DFT results

SiBrI3(ads) → SiI3(ads) + Br(ads) on hexagonal MoSi2(10-11) (Si termination) was studied in harmonic transition-state theory on RPBE//rev-vdW-DF2, where its log10 of the reactive sticking coefficient at 300 °C equals -15.4.

Within harmonic transition-state theory on optB88-vdW//rev-vdW-DF2, the reaction BH3* → BH2* + H* on Rh(111) precovered with 2.5 Me-amd per nm² (1.57 nm² cell, Me-amd: N,N'-dimethylacetamidinate) (remark: the same calculation in rev-vdW-DF2 missed its lab check on clean surfaces' barriers; any barrier to entering the layer is left out) is found to have a log10(reaction probability per collision from the gas) at 300 °C, site blocking by the layer ignored of 0.0.

the Al(C2H5)3* → Al(C2H5)2* + C2H5* step on a mixed Al/Ir-terminated IrAl(110) slab carrying 3.9 co-adsorbed C2H5 per nm² beforehand (1.02 nm² surface supercell) was studied in harmonic transition-state theory on RPBE//rev-vdW-DF2 (remark: may be too fast, as any rise to the separated fragments isn't counted), where its log10(reaction probability per collision from the gas) at 300 °C, site blocking by the layer ignored equals -22.9.

the reaction Ir(acac)3* → Ir(CH3C(O)CC(CH3)O)(acac)2* + H* on Ir(211) precovered with 5.5 NH per nm² (1.82 nm² cell, acac: acetylacetonate) was studied in harmonic transition-state theory on optB88-vdW//rev-vdW-DF2 (remark: the same calculation in rev-vdW-DF2 missed its lab check on clean surfaces' barriers; the layer rearranges into a higher form than its reference, and a lower one may exist; the search may have missed a lower arrangement of the layer; any barrier to entering the layer is left out; may be too fast, as any rise to the separated fragments isn't counted), where its log10(reaction probability per collision from the gas) at 300 °C, site blocking by the layer ignored equals -3.1.

Within harmonic transition-state theory on optB88-vdW//rev-vdW-DF2, the reaction MoCp2Cl2* → MoCpCl2* + (Cp)* on Mo(110) precovered with 9.1 CO per nm² (1.75 nm² surface supercell) (remark: the same calculation in rev-vdW-DF2 missed its lab check on clean surfaces' barriers; the barrier may be far too high, as the path may not begin at the reactant's lowest pose; any barrier to entering the layer is left out; no saddle, and the path may rise further; may be too fast, as any rise to the separated fragments isn't counted) is found to have a log10(reaction probability per collision from the gas) at 300 °C, site blocking by the layer ignored of 0.0.

Within harmonic transition-state theory on optB88-vdW//rev-vdW-DF2, the reaction AlH3(N(CH3)3)* → AlH2(N(CH3)3)* + H* on Al-terminated Al3Ta(110) precovered with 7.2 Cl per nm² (1.4 nm² surface supercell) (remark: the same calculation in rev-vdW-DF2 missed its lab check on clean surfaces' barriers; the layer has a lower arrangement that the search missed; the surface itself rearranges; may include a further rebuilding of the surface; may be too fast, as any rise to the separated fragments isn't counted) is found to have a log10(reaction probability per collision from the gas) at 300 °C, site blocking by the layer ignored of 0.0.

the reaction Ru(EtCp)2* → Ru(cyclo[C(CH2CH3)CCHCHCH])(EtCp)* + H* on Ru(10-15) precovered with 5.9 O per nm² (1.69 nm² surface supercell) was studied in harmonic transition-state theory on rev-vdW-DF2 (remark: this method missed its lab check on clean surfaces' barriers; the layer rearranges into a higher form than its reference, and a lower one may exist; the search may have missed a lower arrangement of the layer; may be too fast, as any rise to the separated fragments isn't counted), where its log10(reaction probability per collision from the gas) at 300 °C, site blocking by the layer ignored equals 0.0.

the splitting of surface-bound SiClF3 into adsorbed SiF3 and one chlorine adatom on the silicon-terminated (112) face of tetragonal WSi2 precovered with 9.6 fluorine atoms per square nanometer (1.24 nm² surface supercell) was studied in harmonic transition-state theory on r2SCAN+rVV10//rev-vdW-DF2 (remark: the same calculation in rev-vdW-DF2 missed its lab check on clean surfaces' barriers; the barrier may be too high, as the path starts above the reactants' lowest state; the surface itself rearranges; the layer rearranges into a higher form than its reference, and a lower one may exist; may include a further rebuilding of the surface), where its log10(reaction probability per collision from the gas) at 300 °C, site blocking by the layer ignored equals -20.5.

the surface reaction AlH(CH3)2_ad → Al(CH3)2_ad + H_ad on Al-terminated Al3Ti(110) in the presence of 15.0 coadsorbed F per nm² (1.4 nm² surface supercell) was studied in harmonic transition-state theory on r2SCAN+rVV10//rev-vdW-DF2 (remark: the same calculation in rev-vdW-DF2 missed its lab check on clean surfaces' barriers; the layer has a lower arrangement that the search missed; the saddle has no imaginary mode on a rigid slab; the surface itself rearranges; may include a further rebuilding of the surface; any barrier to entering the layer is left out), where its log10(reaction probability per collision from the gas) at 300 °C, site blocking by the layer ignored equals -0.1.

Within harmonic transition-state theory on RPBE//rev-vdW-DF2, the surface reaction SiH3Cl_ad → SiH3_ad + Cl_ad on Si-terminated Mo3Si(110) in the presence of 5.9 coadsorbed I per nm² (1.35 nm² surface supercell) is found to have a log10(reaction probability per collision from the gas) at 300 °C, site blocking by the layer ignored of -25.8.

Within harmonic transition-state theory on RPBE//rev-vdW-DF2, the reaction Al(N(CH3)2)3* → Al(N(CH3)2)2* + N(CH3)2* on Al/Sc-terminated Al3Sc(111) precovered with 2.5 (Cp) per nm² (2.03 nm² cell) (remark: the surface itself rearranges; may be too fast, as any rise to the separated fragments isn't counted) is found to have a log10(reaction probability per collision from the gas) at 300 °C, site blocking by the layer ignored of -26.7.

Within harmonic transition-state theory on rev-vdW-DF2, SiH3N(CH3)2(a) → N(CH3)2(a) + SiH3(a) on Si-terminated TaSi2(10-12) with 7.9 adsorbed CH3O per nm² (1.53 nm² surface supercell) (remark: this method missed its lab check on clean surfaces' barriers; the layer has a lower arrangement that the search missed; the surface itself rearranges; counts from the reactant's rearranged layer; the top may be too high, as its layer is in a higher form than the reactant's; the search may have missed a lower arrangement of the layer; may include a further rebuilding of the surface; only an estimate, as no saddle converged; may be too fast, as any rise to the separated fragments isn't counted) is found to have a log10(reaction probability per collision from the gas) at 300 °C, site blocking by the layer ignored of -15.8.